Computed values

Eu3Rh8B6 (Fmmm, No. 69) was studied in r2SCAN, where its crystallographic density Dx equals 9.58 g cm⁻³, its formation energy with respect to competing phases equals -3 meV per atom, its cohesive energy equals 5.83 eV atom⁻¹ and its total DOS at the Fermi energy equals 0.53 per eV per atom. CrB (I41/amd, No. 141) was studied in r2SCAN, where its crystallographic density Dx equals 5.11 g cm⁻³, its formation energy with respect to competing phases equals 933 meV per atom, its cohesive energy equals 4.33 eV atom⁻¹ and its total DOS at the Fermi energy equals 0.49 per eV per atom. In experiments on CrB (orthorhombic, Cmcm), the density is 6.17 g/cm³.